{"compound": "B3CTi4", "space_group": "Cm, no. 8", "method": "SevenNet-l3i5 (machine-learned potential)", "heat of formation [eV atom⁻¹]": -0.81}
{"compound": "AuInSn", "space_group": "P42/mmc", "method": "DFT-r2SCAN", "heat of formation [eV atom⁻¹]": -0.19}
{"compound": "TaNbN2", "space_group": "Pmc21", "method": "PET-OMAD-S (machine-learned potential)", "heat of formation [eV atom⁻¹]": -0.91}
{"compound": "AsRuSb", "space_group": "Pmn2_1, no. 31", "method": "DFT-r2SCAN", "heat of formation [eV atom⁻¹]": -0.35}
{"compound": "CdMg3S4", "space_group": "P-43m, no. 215", "method": "DFT-r2SCAN", "heat of formation [eV atom⁻¹]": -1.45}
{"compound": "Ca2CdO3", "space_group": "Immm, no. 71", "method": "SCAN+rVV10", "heat of formation [eV atom⁻¹]": -2.67}
{"compound": "TiGa", "space_group": "Cmcm", "method": "MS-PBEl", "remark": "doubtful: it includes the strain energy of another functional's geometry", "heat of formation [eV atom⁻¹]": -0.50}
{"compound": "SrPbF6", "space_group": "R-3", "method": "PBEsol+D3(BJ)", "remark": "doubtful: it includes the strain energy of another functional's geometry", "heat of formation [eV atom⁻¹]": -2.71}